r2SCAN predicts that the (321) surface of Ba4ZnGa12Sn4P6 (space group I-43m) (remark: may be polar) has a surface energy of 0.76 J/m².

r2SCAN gives the (102) surface of CuPN2 (space group I-42d) a surface energy of 1.65 J/m².

r2SCAN predicts that the (0001) surface of Cu2AsPS2 (space group P3_1) (remark: may be polar) has a surface energy of 0.49 J/m².

r²SCAN+rVV10 gives the (10-1) surface of TiNb3Te3I5 (space group Cm) a surface energy of 0.43 J/m².

r2SCAN gives the (0001) surface of Bi2TeSe2 (space group R3m) a surface energy of 0.05 J/m².

r²SCAN+rVV10 gives the (001) surface of Cs4Ba3Bi(CO3)4SeF3 (space group Pmm2) (remark: may be polar) a surface energy of 0.46 J/m².

r²SCAN+rVV10 predicts that the (021) surface of GeSiB5 (space group C2) (remark: may be polar) has a surface energy of 2.30 J/m².

r2SCAN gives the (013) surface of dinickel germanide (Ni2Ge) (space group Pnma) (treated as non-magnetic) a surface energy of 1.50 J/m².

r²SCAN+rVV10 predicts that the (310) surface of Na2Sn2S3 (space group I2_13) has a surface energy of 0.47 J/m².

r2SCAN gives the (100) surface of CoNiPt (space group Ama2) a surface energy of 1.87 J/m².

r²SCAN+rVV10 predicts that the (241) surface of TaAs4 (space group C2/c) (remark: perhaps lowered by a distortion) has a surface energy of 0.84 J/m².

PBEsol gives the (211) surface of tantalum disilicide (TaSi2) (space group I4/mmm) a surface energy of 2.50 J/m².

r2SCAN gives the (021) surface of CsRb8AuO (space group Cmcm) (remark: perhaps lowered by a distortion) a surface energy of 0.10 J/m².

r2SCAN predicts that the (210) surface of La2MgC4 (space group P4/mbm) has a surface energy of 1.08 J/m².

r²SCAN+rVV10 predicts that the (1-10) surface of PF3·2HF (space group P1) has a surface energy of 0.10 J/m².

r²SCAN+rVV10 gives the (210) surface of PbSn3Te4 (space group Pm-3m) a surface energy of 0.40 J/m².

r2SCAN predicts that the (103) surface of CuAuAl2Te4 (space group I-42m) has a surface energy of 0.26 J/m².

r2SCAN predicts that the (110) surface of Ba10Au5Al (space group Fmm2) (remark: perhaps lowered by a distortion) has a surface energy of 0.36 J/m².

r2SCAN gives the (331) surface of C15 HfMo2 a surface energy of 3.01 J/m².

r2SCAN predicts that the (02-21) surface of Si5C6 (space group R-3c) (remark: may be polar) has a surface energy of 2.72 J/m².

r²SCAN+rVV10 gives the (100) surface of CsNaY3(O2)F9 (space group Amm2) (remark: may be polar) a surface energy of 0.61 J/m².

r2SCAN gives the (10-11) surface of tungsten phosphide (WP) (space group P6_3/mmc) a surface energy of 1.77 J/m².

r²SCAN+rVV10 gives the (201) surface of Au2SiTe3 (space group Cc) (remark: may be polar) a surface energy of 0.44 J/m².

r2SCAN gives the (110) surface of Zn2IBr5 (space group C2) a surface energy of 0.17 J/m².